Simulation summary

Pd₅Sb (C2/m, No. 12) / DFT-r2SCAN / Fermi-level DOS projected onto Pd 4d orbitals (per eV per Pd atom) 0.39 / Fermi-level DOS projected onto Sb 5s orbitals (per eV per Sb atom) 0.084 / Fermi-level DOS projected onto Sb 5p orbitals (per eV per Sb atom) 0.41